DFT results

Q: What does ωB97M-V/SMD//B3LYP-D4 give for the reaction in water in which peracetic acid oxidizes the Si–Si bond of SiH2(OH)–Si(OH)3 (a molecular model of silicon) (3 further explicit waters, etchant at 1 mol/L, multistep oxidation) (remark: this method missed its lab check; the change with temperature is unreliable)?
A: The largest free energy barrier at 80 °C measured from the reactants or any preceding minimum is 87.8 kJ/mol and the common logarithm of the transition-state theory (TST) rate per bond per second in 1 molar etchant at 80 °C is -0.1.

Q: What does r2SCAN give for interstitial O at the coincidence interface of Si-terminated CoSi2(111) with bcc Ta(110) (most stable interstitial site, one solute atom per 1.22 nm², matched at 5:8 surface cells, rotated by 24.7°, Ta strained by 0.5% and -1.5%) (remark: not checked against measurements; an idealized interface, with no sites tried inside the Ta)?
A: The E_segr vs interstitial solute in bulk CoSi2 (<0 = bound) is -2.86 eV.

Task: estimate the HISS result for interstitial H in amorphous Ga2O3 (180-atom sample no. 1) (remark: a learned potential made the glass; the activation energy is too high, to judge by measurements).
Answer: long-range migration enthalpy Em from the ground-state site, q = +1 1.70 eV

Task: estimate the ωB97X-D3(BJ) result for gaseous Sc(C2H5)Cl2.
Answer: electric dipole magnitude 3.09 D